Relaxed structures from a DFT study of these cases:
- an O vacancy with 2 N in place of 2 O beside it near the interface of Al2O3 on Al0.25Ga0.75N(0001)
- an O vacancy near the interface of Al2O3 on Al0.25Ga0.75N(0001)

They can include metastable forms and reference structures, such as a clean host or a free molecule. Learned potentials proposed many of the starting structures, and made any amorphous part.

A periodic cell (Al71Ga56H4N77O76), relaxed in r2SCAN:
284
Lattice="11.4785 0 0 -0.4415 11.47 0 -0.3357 -0.4538 23.5157" pbc="T T T"
N 3.485 0.887 0.017
N 5.57 3.177 0.046
N 2.522 4.007 0.123
N 10.94 4.798 0.112
N 7.832 5.494 0.071
N 0.799 10.088 0.061
N 0.352 1.681 0.196
N 8.716 2.398 0.154
N 4.702 6.292 0.208
N 6.912 8.593 0.193
N 6.53 0.161 0.321
N 1.729 7.083 0.284
N 10.03 7.845 0.34
N 3.941 9.329 0.259
N 9.107 10.923 0.333
Al 5.168 1.455 0.728
Ga 2.177 2.182 0.719
Ga 10.47 3.006 0.743
Ga 7.341 3.718 0.688
Ga 4.316 4.464 0.769
Ga 1.211 5.256 0.804
Ga 9.561 5.999 0.812
Ga 6.531 6.762 0.784
Ga 2.559 10.623 0.761
Ga 10.952 11.336 0.805
Al 8.277 0.717 0.883
Al 3.479 7.574 0.852
Ga 0.347 8.352 0.854
Ga 8.657 9.095 0.906
Al 5.658 9.834 0.865
N 5.166 1.381 2.675
N 2.15 2.162 2.698
N 10.513 2.961 2.699
N 7.392 3.717 2.691
N 4.309 4.484 2.731
N 6.516 6.791 2.743
N 3.393 7.553 2.742
N 2.548 10.659 2.727
N 8.234 0.672 2.764
N 1.235 5.298 2.759
N 9.605 6.006 2.77
N 0.388 8.298 2.798
N 8.717 9.084 2.823
N 5.654 9.883 2.753
N 10.944 11.362 2.752
Al 6.497 0.172 3.345
Al 3.438 0.923 3.337
Ga 0.362 1.69 3.349
Ga 8.734 2.465 3.346
Ga 5.631 3.182 3.315
Ga 2.541 3.968 3.342
Ga 10.947 4.736 3.375
Ga 7.825 5.493 3.358
Ga 4.747 6.275 3.357
Al 1.678 7.036 3.378
Ga 10.063 7.801 3.384
Ga 6.946 8.571 3.411
Ga 3.866 9.357 3.357
Ga 0.805 10.106 3.398
Ga 9.159 10.881 3.397
N 6.52 0.154 5.25
N 3.404 0.88 5.256
N 0.314 1.707 5.31
N 8.789 2.455 5.305
N 5.639 3.192 5.274
N 2.542 3.962 5.298
N 10.933 4.688 5.334
N 7.809 5.527 5.317
N 4.796 6.298 5.32
N 1.668 7.02 5.279
N 10.034 7.828 5.34
N 3.846 9.372 5.316
N 0.829 10.111 5.346
N 6.989 8.545 5.365
N 9.172 10.816 5.355
Ga 8.286 0.662 5.923
Ga 5.175 1.408 5.902
Ga 2.098 2.176 5.943
Al 10.507 2.942 5.944
Ga 7.414 3.703 5.895
Ga 4.319 4.485 5.887
Ga 9.614 6.008 5.905
Al 6.532 6.792 5.913
Ga 3.43 7.564 5.923
Ga 0.35 8.311 5.938
Al 8.729 9.066 5.947
Ga 5.641 9.845 5.936
Al 2.552 10.616 5.93
Ga -0.086 -0.097 5.957
Ga 1.223 5.239 5.955
N 7.441 3.651 7.841
N 4.277 4.468 7.833
N 9.633 5.988 7.841
N 6.542 6.789 7.81
N 2.574 10.585 7.831
N -0.051 -0.07 7.915
N 8.289 0.679 7.88
N 5.166 1.413 7.854
N 2.064 2.21 7.923
N 10.503 2.887 7.855
N 1.259 5.209 7.934
N 3.446 7.601 7.883
N 0.359 8.293 7.887
N 8.739 9.067 7.859
N 5.606 9.838 7.903
Ga 5.636 3.203 8.433
Ga 7.86 5.468 8.401
Ga 4.765 6.265 8.403
Ga 6.513 0.17 8.515
Ga 3.398 0.903 8.513
Al 0.335 1.673 8.539
Al 8.758 2.417 8.455
Al 2.576 3.95 8.486
Ga 10.911 4.703 8.519
Ga 1.69 7.033 8.519
Ga 10.07 7.759 8.505
Ga 6.965 8.579 8.498
Al 3.862 9.362 8.484
Ga 0.81 10.074 8.539
Ga 9.203 10.867 8.494
N 8.788 2.424 10.339
N 7.835 5.442 10.319
N 4.803 6.241 10.339
N 5.611 3.23 10.371
N 2.662 3.966 10.399
N 10.083 7.727 10.435
N 3.862 9.405 10.378
N 9.223 10.864 10.429
N 6.476 0.172 10.474
N 3.37 0.875 10.48
N 0.309 1.672 10.485
N 10.877 4.688 10.484
N 1.736 7.016 10.504
N 0.847 10.027 10.502
N 6.937 8.611 10.559
Ga 7.419 3.658 10.913
Ga 1.234 5.188 10.905
Ga 6.584 6.736 10.878
Ga 5.129 1.482 11.034
Al 10.46 2.92 11.039
Al 4.398 4.52 10.983
Ga 3.547 7.59 10.963
Ga 8.819 9.087 11.003
Ga 8.297 0.652 11.078
Ga 2.084 2.215 11.072
Ga 0.352 8.232 11.149
Al 5.569 9.909 11.066
Al 2.543 10.59 11.116
Ga -0.052 -0.183 11.181
Ga 9.494 6.003 11.238
H 8.343 0.621 12.61
O 7.332 3.271 12.739
O 4.81 4.761 12.735
O 1.169 5.002 12.731
O 4.203 7.497 12.716
O 9.25 9.085 12.793
O 5.224 10.027 12.78
O 4.719 2.008 12.857
O 10.392 2.958 12.861
N 8.61 6.182 12.909
O 2.54 10.816 12.894
O 1.85 2.433 12.99
O -0.207 10.822 12.997
O 0.289 7.904 13.055
Al 5.71 3.358 13.633
Al 8.394 7.831 13.639
Al 0.468 3.598 13.662
Al 8.766 2.837 13.755
Al 4.074 6.054 13.768
Al 0.805 6.376 13.82
Al 5.218 8.507 13.876
Al 4.064 10.901 13.89
Al 3.299 2.217 13.984
Al 10.697 9.287 13.958
Al 1.597 -0.247 14.184
O 11.005 5.306 14.484
O 2.467 6.248 14.54
N 6.959 8.543 14.535
O 8.706 1.28 14.632
Al 9.191 5.677 14.671
O 4.137 3.572 14.83
O 5.573 0.445 14.874
O 3.155 0.688 14.946
O 4.099 9.433 14.927
O 5.077 6.797 14.954
O 9.695 7.595 14.968
O 0.472 0.833 15.109
O 6.675 2.92 15.107
O 8.999 3.936 15.073
O 0.769 9.692 15.11
O 9.512 10.215 15.128
Al 10.19 0.466 15.289
O 0.844 3.398 15.389
Al 7.078 1.11 15.474
O 7.517 5.827 15.634
Al 7.95 9.585 15.733
Al 6.555 7.287 15.935
Al 7.476 4.132 16.231
Al -0.177 4.793 16.278
Al 2.4 6.399 16.322
Al 4.572 0.803 16.404
O 7.287 11.046 16.423
Al 0.555 1.991 16.574
Al 4.331 3.897 16.578
O 0.734 6.25 16.575
Al 4.024 9.091 16.627
O 2.534 8.124 16.746
O 10.315 1.342 16.791
Al 9.658 7.503 16.843
Al 0.996 9.113 16.759
O 9.771 5.723 16.877
O 8.014 8.229 16.908
O 6.189 1.383 17.092
O 3.809 2.293 17.123
O 5.34 8.009 17.204
O 5.9 4.4 17.255
O 3.229 5.148 17.252
O 10.826 8.779 17.298
O 3.969 10.725 17.347
O -0.19 3.481 17.553
O 8.484 3.726 17.699
Al 7.189 0.3 17.962
O 1.522 1.363 18.009
Al 9.609 2.419 17.977
O 1.574 9.83 18.345
Al 9.065 5.294 18.564
O 8.503 1.132 18.678
Al 3.246 2.252 18.809
O 9.708 7.18 18.906
Al 5.079 7.597 18.91
Al 10.256 9.203 18.961
Al 1.516 -0.07 19.095
Al 5.869 4.553 19.062
O 5.912 10.727 19.118
O 2.103 3.628 19.204
Al 2.9 5.261 19.217
O 3.748 8.751 19.242
O 8.678 10.041 19.228
Al 4.096 10.601 19.249
O -0.635 10.932 19.159
Al 0.275 3.409 19.337
O 4.626 5.939 19.278
O 1.635 6.584 19.289
O 3.391 0.549 19.494
O 10.578 2.087 19.485
O 4.772 3.193 19.541
O 10.621 4.878 19.526
Al 1.942 8.389 19.502
Al 9.862 0.408 19.573
O 7.506 5.147 19.582
Al -0.212 6.617 19.724
Al 7.109 9.605 19.731
O 6.491 8.014 19.808
O 0.12 8.467 19.963
O 1.571 -0.342 21.02
O 6.7 1.998 21.226
O 0.541 3.554 21.219
O 3.013 5.08 21.166
O 3.975 10.538 21.201
O 9.298 0.538 21.3
O 2.052 8.581 21.332
O 3.385 2.222 21.443
Al 5.209 2.854 21.413
O 5.769 4.685 21.42
Al 3.165 0.39 21.548
O 8.918 3.773 21.474
Al 7.571 5.051 21.51
O 10.819 6.314 21.485
O 7.224 9.677 21.505
O 8.006 6.844 21.617
O 4.814 7.564 21.603
O 10.009 9.2 21.635
Al 0.467 9.514 21.618
Al 10.577 4.481 21.705
Al 8.322 2.042 21.77
Al 2.229 3.582 21.753
Al 6.613 7.993 21.758
Al 4.448 5.823 21.854
Al 3.663 8.925 21.909
Al 9.611 7.47 22.029
Al 8.738 10.4 22.027
H 0.011 1.2 22.69
H 6.224 -0.313 22.811
H 1.359 6.652 22.779

A periodic cell (Al71Ga56H4N77O76), relaxed in r2SCAN:
284
Lattice="11.4785 0 0 -0.4415 11.47 0 -0.3357 -0.4538 23.5157" pbc="T T T"
N 3.468 0.883 0.017
N 5.559 3.172 0.048
N 2.514 4.007 0.12
N 10.931 4.79 0.114
N 7.819 5.484 0.074
N 0.787 10.082 0.062
N 0.342 1.676 0.202
N 8.707 2.388 0.159
N 4.688 6.287 0.212
N 6.897 8.587 0.197
N 6.517 0.155 0.326
N 1.717 7.079 0.295
N 10.015 7.841 0.344
N 3.926 9.323 0.261
N 9.096 10.918 0.336
Al 5.154 1.449 0.729
Ga 2.166 2.183 0.72
Ga 10.461 3.001 0.749
Ga 7.331 3.709 0.693
Ga 4.304 4.459 0.774
Ga 1.2 5.251 0.81
Ga 9.551 5.992 0.814
Ga 6.519 6.755 0.788
Ga 2.545 10.618 0.766
Ga 10.941 11.33 0.81
Al 8.266 0.71 0.89
Al 3.467 7.569 0.861
Ga 0.333 8.346 0.86
Ga 8.644 9.088 0.91
Al 5.643 9.827 0.87
N 5.155 1.373 2.679
N 2.141 2.157 2.703
N 10.505 2.955 2.706
N 7.383 3.709 2.696
N 4.3 4.478 2.736
N 6.506 6.783 2.748
N 2.539 10.651 2.733
N 8.225 0.663 2.771
N 1.226 5.291 2.767
N 9.598 5.998 2.774
N 3.385 7.546 2.751
N 0.379 8.289 2.806
N 8.707 9.075 2.829
N 5.643 9.874 2.759
N 10.936 11.353 2.758
Al 3.426 0.915 3.342
Ga 5.62 3.176 3.319
Al 6.487 0.162 3.351
Ga 0.354 1.683 3.356
Ga 8.726 2.458 3.35
Ga 2.533 3.963 3.353
Ga 10.94 4.731 3.384
Ga 7.818 5.486 3.365
Ga 4.738 6.268 3.367
Al 1.67 7.029 3.389
Ga 10.054 7.792 3.394
Ga 6.937 8.563 3.418
Ga 3.857 9.348 3.369
Ga 0.796 10.096 3.407
Ga 9.151 10.87 3.403
N 6.512 0.142 5.256
N 3.393 0.868 5.263
N 0.307 1.698 5.318
N 8.784 2.448 5.308
N 5.629 3.185 5.279
N 2.536 3.957 5.311
N 10.929 4.682 5.346
N 7.804 5.519 5.324
N 4.79 6.289 5.331
N 1.665 7.011 5.293
N 3.841 9.359 5.331
N 10.029 7.817 5.353
N 6.984 8.535 5.373
N 0.824 10.096 5.357
N 9.167 10.802 5.361
Ga 8.283 0.653 5.918
Ga 5.166 1.399 5.9
Ga 7.406 3.695 5.897
Ga 4.312 4.48 5.904
Ga 9.608 5.998 5.923
Al 6.525 6.783 5.923
Ga 3.426 7.551 5.946
Ga 5.637 9.831 5.95
Al 2.546 10.603 5.942
Ga 11.388 -0.109 5.962
Ga 2.092 2.17 5.952
Al 10.502 2.937 5.951
Ga 1.218 5.234 5.975
Ga 0.347 8.297 5.957
Al 8.722 9.052 5.96
N 5.156 1.401 7.848
N 7.431 3.639 7.84
N 6.538 6.779 7.817
N 2.57 10.567 7.847
N -0.053 -0.085 7.92
N 8.292 0.67 7.871
N 2.06 2.205 7.933
N 10.501 2.883 7.862
N 4.271 4.463 7.854
N 9.628 5.977 7.861
N 3.45 7.584 7.913
N 0.362 8.273 7.911
N 8.733 9.05 7.875
N 5.605 9.821 7.922
N 1.257 5.206 7.959
Al 8.751 2.41 8.447
Ga 5.629 3.188 8.433
Ga 7.845 5.457 8.413
Ga 4.78 6.255 8.446
Ga 6.515 0.166 8.493
Ga 3.391 0.891 8.512
Al 0.329 1.661 8.537
Al 2.57 3.946 8.511
Ga 10.912 4.698 8.543
Ga 10.07 7.748 8.525
Ga 6.96 8.551 8.535
Al 3.86 9.345 8.501
Ga 9.197 10.855 8.493
Ga 1.699 7.022 8.566
Ga 0.802 10.056 8.555
N 8.78 2.412 10.328
N 7.822 5.41 10.316
N 6.483 0.184 10.44
N 5.6 3.204 10.371
N 2.658 3.96 10.428
N 4.838 6.223 10.382
N 3.865 9.39 10.41
N 9.218 10.853 10.427
N 3.359 0.856 10.477
N 0.297 1.657 10.476
N 10.88 4.684 10.517
N 10.086 7.718 10.462
N 0.834 10.004 10.519
N 1.774 7.012 10.572
N 6.931 8.597 10.595
Ga 7.404 3.63 10.913
Ga 5.116 1.46 11.025
Al 10.447 2.901 11.027
Al 4.407 4.501 10.991
Ga 1.244 5.188 10.992
Ga 3.614 7.572 11.006
Ga 8.81 9.081 11.009
Al 5.579 9.938 11.029
Ga 8.296 0.647 11.066
Ga 2.069 2.199 11.068
Ga 6.631 6.701 11.066
Al 2.525 10.577 11.118
Ga -0.063 -0.194 11.177
Ga 9.469 5.992 11.211
Ga 0.359 8.206 11.211
H 8.344 0.616 12.599
O 7.297 3.195 12.737
O 4.886 4.734 12.733
O 4.629 7.525 12.729
O 5.228 10.247 12.74
O 10.34 2.894 12.844
O 1.137 4.99 12.803
N 8.406 6.235 12.829
O 9.183 9.109 12.818
O 4.671 1.94 12.868
O 2.492 10.802 12.891
O 1.789 2.399 12.97
O -0.254 10.809 13.001
O 0.226 7.871 13.106
Al 5.676 3.295 13.644
Al 0.388 3.591 13.636
Al 8.33 7.855 13.649
Al 8.732 2.764 13.739
Al 4.271 6.087 13.749
Al 5.307 8.807 13.77
Al 10.67 9.271 13.95
Al 3.988 11.045 13.895
Al 3.224 2.229 13.978
Al 0.804 6.362 13.995
Al 1.552 -0.257 14.177
O 2.629 6.41 14.252
O 10.85 5.214 14.382
Al 9.087 5.628 14.547
N 6.885 8.501 14.594
O 8.668 1.238 14.659
O 4.095 3.535 14.807
O 5.548 0.471 14.932
O 3.122 0.684 14.922
O 9.623 7.537 14.922
O 4.113 9.486 14.878
O 8.894 3.913 15.029
O 0.44 0.814 15.12
O 6.616 2.909 15.139
O 0.733 9.685 15.107
O 9.472 10.178 15.173
Al 10.165 0.44 15.317
O 0.821 3.388 15.345
O 4.94 6.405 15.314
Al 7.057 1.116 15.523
O 7.562 5.843 15.685
Al 7.903 9.565 15.799
O 0.888 6.282 15.94
Al 6.459 7.216 15.975
Al 2.656 6.452 16.054
Al 7.447 4.127 16.242
Al -0.144 4.817 16.194
Al 4.573 0.85 16.449
Al 4.321 3.957 16.535
O 7.247 11.033 16.464
Al 0.544 2.007 16.565
Al 4.029 9.149 16.594
O 2.571 8.13 16.682
Al 1.001 9.066 16.73
O 10.293 1.391 16.777
Al 9.622 7.484 16.758
O 8.006 8.206 16.939
O 9.949 5.764 16.972
O 6.191 1.401 17.146
O 3.806 2.34 17.123
O 3.146 5.16 17.195
O 5.336 8.083 17.21
O 5.892 4.398 17.274
O 10.846 8.662 17.296
O 3.957 10.754 17.353
O -0.133 3.535 17.535
O 8.513 3.778 17.684
Al 7.18 0.305 18.007
O 1.516 1.356 17.982
Al 9.6 2.446 17.982
O 1.559 9.807 18.311
Al 9.081 5.327 18.598
O 8.504 1.153 18.685
Al 3.258 2.267 18.814
Al 5.049 7.613 18.905
Al 10.223 9.155 18.948
O 9.657 7.188 19.023
Al 1.499 -0.083 19.058
Al 5.853 4.554 19.077
Al 2.861 5.287 19.144
O 5.897 10.724 19.144
O -0.653 10.906 19.103
O 2.108 3.635 19.2
O 4.592 5.943 19.227
O 1.571 6.591 19.21
O 3.72 8.756 19.249
O 8.657 10.04 19.209
Al 0.284 3.419 19.329
Al 4.081 10.603 19.263
O 3.375 0.551 19.486
O 10.596 2.087 19.457
Al 1.914 8.391 19.494
Al 9.868 0.404 19.558
O 4.778 3.178 19.554
O 10.616 4.872 19.568
O 7.498 5.138 19.592
Al 7.098 9.589 19.734
Al -0.24 6.626 19.767
O 6.466 8.003 19.807
O 0.108 8.477 19.97
O 1.55 -0.353 20.997
O 2.983 5.106 21.146
O 6.694 1.992 21.234
O 0.538 3.541 21.217
O 3.948 10.537 21.205
O 9.302 0.534 21.29
O 2.035 8.562 21.328
O 3.372 2.223 21.442
Al 5.201 2.847 21.417
O 5.746 4.691 21.412
Al 3.138 0.391 21.545
O 8.909 3.764 21.479
Al 7.557 5.043 21.516
O 10.824 6.313 21.521
O 7.219 9.665 21.506
O 7.988 6.836 21.628
O 4.796 7.56 21.602
O 9.995 9.197 21.639
Al 0.45 9.507 21.616
Al 2.224 3.595 21.745
Al 10.573 4.473 21.701
Al 8.317 2.035 21.776
Al 6.596 7.984 21.764
Al 4.42 5.822 21.858
Al 3.642 8.918 21.91
Al 9.593 7.466 22.031
Al 8.729 10.399 22.029
H -0.001 1.197 22.696
H 6.213 -0.32 22.816
H 1.347 6.647 22.79

A periodic cell (Al71Ga56H4N77O76), relaxed in r2SCAN:
284
Lattice="11.4785 0 0 -0.4415 11.47 0 -0.3357 -0.4538 23.5157" pbc="T T T"
N 3.479 0.884 0.014
N 5.567 3.172 0.046
N 2.522 4.008 0.123
N 10.939 4.79 0.112
N 7.826 5.486 0.074
N 0.796 10.082 0.058
N 0.352 1.677 0.199
N 8.714 2.391 0.155
N 4.696 6.289 0.215
N 6.906 8.588 0.195
N 6.527 0.156 0.323
N 1.728 7.079 0.293
N 10.022 7.843 0.338
N 3.936 9.325 0.26
N 9.106 10.919 0.333
Al 5.165 1.45 0.729
Ga 2.176 2.182 0.722
Ga 10.47 3.001 0.746
Ga 7.34 3.709 0.693
Ga 4.314 4.46 0.775
Ga 1.208 5.252 0.81
Ga 9.56 5.994 0.812
Ga 6.529 6.757 0.789
Ga 2.555 10.619 0.764
Ga 10.951 11.33 0.807
Al 8.276 0.711 0.887
Al 3.475 7.571 0.862
Ga 0.341 8.345 0.856
Ga 8.654 9.09 0.907
Al 5.653 9.829 0.87
N 5.17 1.373 2.677
N 2.155 2.157 2.702
N 10.518 2.954 2.702
N 7.396 3.708 2.694
N 4.314 4.477 2.735
N 6.52 6.784 2.746
N 3.398 7.547 2.75
N 2.553 10.652 2.73
N 8.238 0.663 2.768
N 1.24 5.291 2.765
N 9.611 5.999 2.77
N 0.392 8.29 2.801
N 8.721 9.076 2.825
N 5.657 9.875 2.757
N 10.949 11.354 2.755
Al 6.501 0.162 3.35
Al 3.442 0.915 3.342
Ga 8.74 2.456 3.349
Ga 5.634 3.174 3.32
Ga 0.368 1.683 3.354
Ga 2.547 3.962 3.351
Ga 10.953 4.73 3.38
Ga 7.832 5.486 3.361
Ga 4.752 6.268 3.366
Al 1.684 7.029 3.387
Ga 10.067 7.793 3.391
Ga 6.951 8.564 3.415
Ga 3.871 9.349 3.369
Ga 0.81 10.097 3.403
Ga 9.165 10.871 3.403
N 6.53 0.141 5.253
N 3.413 0.869 5.261
N 0.327 1.697 5.316
N 8.803 2.444 5.306
N 5.646 3.182 5.279
N 2.555 3.956 5.307
N 10.947 4.68 5.339
N 7.823 5.517 5.318
N 4.809 6.288 5.326
N 1.683 7.011 5.289
N 10.047 7.818 5.348
N 3.859 9.359 5.328
N 7.003 8.535 5.367
N 0.842 10.099 5.35
N 9.185 10.803 5.36
Ga 8.297 0.65 5.921
Ga 5.186 1.395 5.905
Al 10.52 2.935 5.948
Ga 7.424 3.692 5.893
Ga 4.332 4.48 5.903
Ga 9.628 5.997 5.914
Al 6.546 6.784 5.917
Ga 3.447 7.55 5.945
Ga 0.366 8.299 5.949
Ga 5.657 9.83 5.95
Al 2.565 10.604 5.939
Ga -0.072 -0.109 5.961
Ga 2.112 2.17 5.95
Ga 1.236 5.232 5.968
Al 8.739 9.052 5.959
N 7.453 3.634 7.833
N 6.568 6.778 7.805
N 2.591 10.57 7.841
N -0.029 -0.083 7.918
N 8.306 0.664 7.875
N 5.182 1.393 7.856
N 2.084 2.206 7.931
N 10.522 2.881 7.86
N 4.296 4.462 7.851
N 1.277 5.202 7.948
N 9.654 5.976 7.851
N 3.475 7.582 7.909
N 0.385 8.278 7.9
N 8.754 9.051 7.874
N 5.631 9.817 7.917
Al 8.772 2.404 8.443
Ga 5.652 3.185 8.43
Ga 7.869 5.454 8.397
Ga 4.817 6.255 8.447
Ga 6.533 0.151 8.516
Ga 3.414 0.89 8.515
Al 0.355 1.663 8.534
Al 2.594 3.948 8.506
Ga 10.934 4.697 8.535
Ga 1.717 7.02 8.547
Ga 10.095 7.75 8.51
Ga 6.981 8.545 8.543
Al 3.885 9.349 8.495
Ga 9.22 10.857 8.489
Ga 0.828 10.058 8.553
N 8.804 2.399 10.323
N 7.863 5.394 10.293
N 5.627 3.201 10.368
N 2.683 3.967 10.424
N 4.89 6.226 10.376
N 10.118 7.72 10.448
N 3.888 9.399 10.39
N 9.249 10.861 10.422
N 6.5 0.155 10.475
N 3.383 0.862 10.482
N 0.328 1.665 10.475
N 10.902 4.684 10.514
N 1.781 7.008 10.538
N 0.864 10.009 10.52
N 6.969 8.584 10.595
Ga 7.434 3.624 10.893
Ga 5.144 1.457 11.029
Al 10.467 2.899 11.02
Al 4.438 4.51 10.979
Ga 1.265 5.193 10.98
Ga 3.617 7.572 10.958
Ga 8.843 9.086 10.988
Ga 8.319 0.637 11.072
Ga 2.1 2.208 11.069
Ga 6.705 6.68 11.103
Al 5.598 9.893 11.079
Al 2.562 10.578 11.125
Ga -0.03 -0.184 11.171
Ga 9.49 6.003 11.179
Ga 0.389 8.208 11.197
H 8.378 0.631 12.605
O 7.339 3.245 12.734
O 4.881 4.745 12.733
O 4.376 7.519 12.682
O 10.368 2.9 12.839
O 1.172 5.014 12.8
N 8.343 6.322 12.771
O 9.274 9.145 12.788
O 5.235 10.076 12.791
O 4.718 1.984 12.858
O 2.541 10.825 12.901
O 1.83 2.415 12.984
O -0.193 10.86 13.001
O 0.279 7.895 13.11
Al 5.714 3.328 13.629
Al 0.419 3.598 13.617
Al 8.352 7.947 13.624
Al 8.761 2.783 13.74
Al 4.192 6.08 13.722
Al 5.238 8.566 13.887
Al 10.735 9.327 13.923
Al 4.059 10.93 13.896
Al 3.288 2.225 13.967
Al 0.781 6.365 14
Al 1.604 -0.211 14.192
O 10.814 5.247 14.321
O 2.604 6.296 14.419
Al 9.04 5.672 14.487
N 6.954 8.622 14.572
O 8.692 1.262 14.657
O 4.122 3.564 14.817
O 5.569 0.446 14.906
O 3.15 0.706 14.947
O 9.62 7.528 14.892
O 4.081 9.446 14.928
O 8.91 3.953 15.024
O 5.13 6.812 14.967
O 0.468 0.846 15.138
O 6.641 2.917 15.126
O 0.765 9.723 15.115
O 9.528 10.206 15.16
Al 10.192 0.47 15.315
O 0.761 3.425 15.347
Al 7.063 1.123 15.509
O 7.545 5.862 15.666
Al 7.945 9.635 15.773
Al 6.566 7.328 15.949
O 0.732 6.311 15.981
Al 7.446 4.15 16.233
Al -0.265 4.805 16.166
Al 2.451 6.428 16.179
Al 4.554 0.821 16.417
O 7.292 11.083 16.472
Al 0.537 2.034 16.579
Al 4.293 3.913 16.559
Al 4.007 9.105 16.632
Al 9.638 7.504 16.714
O 2.515 8.114 16.74
Al 0.983 9.122 16.75
O 10.293 1.399 16.789
O 8.032 8.251 16.915
O 9.885 5.784 16.994
O 6.165 1.401 17.123
O 3.783 2.313 17.126
O 5.866 4.42 17.244
O 3.154 5.169 17.196
O 5.34 8.039 17.207
O 10.837 8.682 17.302
O 3.952 10.738 17.351
O -0.169 3.551 17.538
O 8.49 3.784 17.683
Al 7.169 0.332 18.003
O 1.496 1.383 18.013
Al 9.587 2.458 17.99
O 1.559 9.838 18.324
Al 9.064 5.349 18.612
O 8.488 1.174 18.698
Al 3.242 2.264 18.82
Al 5.063 7.605 18.908
Al 10.207 9.148 18.967
Al 1.486 -0.066 19.081
Al 5.849 4.558 19.059
O 9.655 7.208 19.067
O 5.891 10.74 19.137
O -0.661 10.909 19.118
O 2.103 3.648 19.193
Al 2.868 5.286 19.192
O 4.594 5.942 19.238
O 1.579 6.59 19.21
O 3.727 8.754 19.224
O 8.648 10.054 19.209
Al 0.275 3.427 19.328
Al 4.076 10.607 19.253
O 3.372 0.555 19.491
O 10.585 2.097 19.464
O 4.773 3.188 19.541
Al 1.921 8.399 19.485
Al 9.857 0.41 19.556
O 10.608 4.883 19.573
O 7.483 5.148 19.59
Al 7.089 9.611 19.738
Al -0.237 6.632 19.776
O 6.474 8.017 19.806
O 0.121 8.483 19.967
O 1.551 -0.344 21.007
O 6.697 1.998 21.227
O 0.541 3.547 21.214
O 2.986 5.108 21.154
O 3.952 10.535 21.197
O 9.301 0.538 21.29
O 2.047 8.566 21.32
O 3.375 2.229 21.436
Al 5.204 2.852 21.418
O 5.745 4.689 21.42
Al 3.146 0.392 21.544
O 8.909 3.772 21.477
Al 7.554 5.044 21.522
O 10.839 6.317 21.529
O 7.218 9.675 21.509
O 7.99 6.835 21.626
O 4.803 7.561 21.596
O 9.998 9.199 21.628
Al 0.458 9.508 21.614
Al 10.575 4.478 21.701
Al 8.319 2.039 21.772
Al 2.224 3.594 21.754
Al 6.604 7.99 21.763
Al 4.427 5.825 21.865
Al 3.65 8.921 21.911
Al 9.598 7.467 22.023
Al 8.734 10.403 22.026
H 0.011 1.197 22.693
H 6.223 -0.32 22.813
H 1.358 6.647 22.788
